Simulation summary

triclinic Mg2SnPbPAs3 [P1] by PET-OMAD-S (machine-learned potential) -> transverse acoustic velocity vT in polycrystalline form 2.034 km s⁻¹, elastic Debye temperature θD 224.5 K